Simulation summary

When CrNb3Se6 (space group P6_322, #182) is calculated with r²SCAN, the logarithmic derivative of the magnetic moment with respect to volume is 1.25 and the modulus of hydrostatic compression is 69.6 GPa.
We ran r2SCAN+U on rhombohedral PrNiO3 (remark: 4f moments left out) and found that its logarithmic derivative of the magnetic moment with respect to volume is 1.40 and its modulus of hydrostatic compression is 181 GPa.
We ran r²SCAN on MnNi2Rh5 (space group I4/mmm, #139) and found that its logarithmic derivative of the magnetic moment with respect to volume is 1.39 and its modulus of hydrostatic compression is 224 GPa.
We ran r²SCAN on Fe14CoGe (space group Cmmm) and found that its logarithmic derivative of the magnetic moment with respect to volume is 0.54 and its modulus of hydrostatic compression is 177 GPa.
We ran r²SCAN on ScHfCoIr (space group F-43m, #216) and found that its logarithmic derivative of the magnetic moment with respect to volume is 1.19 and its modulus of hydrostatic compression is 165 GPa.
We ran r²SCAN on Ni5PtZn2 (space group Cmmm, #65) and found that its logarithmic derivative of the magnetic moment with respect to volume is 1.05 and its modulus of hydrostatic compression is 196 GPa.
We ran r²SCAN on CrNi3P4 (space group Pm, #6) and found that its logarithmic derivative of the magnetic moment with respect to volume is 6.40 and its modulus of hydrostatic compression is 133 GPa.
When SrCa5Mn4Ga2O16 (space group Pm) is calculated with r2SCAN+U, the logarithmic derivative of the magnetic moment with respect to volume is 0.45 and the modulus of hydrostatic compression is 152 GPa.
We ran r²SCAN on Fe6GeSi (space group P4/mmm, #123) and found that its logarithmic derivative of the magnetic moment with respect to volume is 0.62 and its modulus of hydrostatic compression is 173 GPa.
We ran r²SCAN on Sc3Co2Ga9 (space group Immm, #71) and found that its logarithmic derivative of the magnetic moment with respect to volume is 3.32 and its modulus of hydrostatic compression is 105 GPa.
When Ti2FeGa2 (space group I41/amd) is calculated with r²SCAN, the logarithmic derivative of the magnetic moment with respect to volume is 23.8 and the modulus of hydrostatic compression is 113 GPa.
We ran r²SCAN on Fe3Si4 (space group C2/m, #12) and found that its logarithmic derivative of the magnetic moment with respect to volume is 1.42 and its modulus of hydrostatic compression is 141 GPa.
When VPd9Au2 (space group P4/mmm, #123) is calculated with r²SCAN, the logarithmic derivative of the magnetic moment with respect to volume is 2.36 and the modulus of hydrostatic compression is 178 GPa.
When Nb4MoFe (space group P4/mmm, #123) is calculated with r²SCAN, the logarithmic derivative of the magnetic moment with respect to volume is 2.59 and the modulus of hydrostatic compression is 188 GPa.
When Ca2Ni4ZnGa3 (space group P-4m2, #115) is calculated with r²SCAN, the logarithmic derivative of the magnetic moment with respect to volume is 2.33 and the modulus of hydrostatic compression is 94.1 GPa.
We ran r²SCAN on MnFe6Co2 (space group C2/m, #12) and found that its logarithmic derivative of the magnetic moment with respect to volume is 0.61 and its modulus of hydrostatic compression is 161 GPa.
When CaMn2(P2O7)2 (space group P1, #1) is calculated with r2SCAN+U, the logarithmic derivative of the magnetic moment with respect to volume is 0.11 and the modulus of hydrostatic compression is 48.7 GPa.
We ran r2SCAN+U on LiTi2O4 (space group C2/m, #12) and found that its logarithmic derivative of the magnetic moment with respect to volume is 1.72 and its modulus of hydrostatic compression is 151 GPa.
When AgCrOF4 (space group P-1, #2) is calculated with r2SCAN+U, the logarithmic derivative of the magnetic moment with respect to volume is 0.00 and the modulus of hydrostatic compression is 48.8 GPa.
We ran r²SCAN on Sc12Ni6In (space group Im-3, #204) and found that its logarithmic derivative of the magnetic moment with respect to volume is 0.46 and its modulus of hydrostatic compression is 80.6 GPa.
We ran r²SCAN on GdOs2B2 (space group Fddd, #70) and found that its logarithmic derivative of the magnetic moment with respect to volume is 0.08 and its modulus of hydrostatic compression is 207 GPa.
We ran r²SCAN on Heusler Ni2MnSb (space group Fm-3m) and found that its logarithmic derivative of the magnetic moment with respect to volume is 0.50 and its modulus of hydrostatic compression is 149 GPa.
We ran r²SCAN on TaFe2Al5 (space group I4/mmm, #139) and found that its logarithmic derivative of the magnetic moment with respect to volume is 1.79 and its modulus of hydrostatic compression is 132 GPa.
When Ta2Mn3Ni (space group R-3m) is calculated with r²SCAN, the logarithmic derivative of the magnetic moment with respect to volume is 1.89 and the modulus of hydrostatic compression is 144 GPa.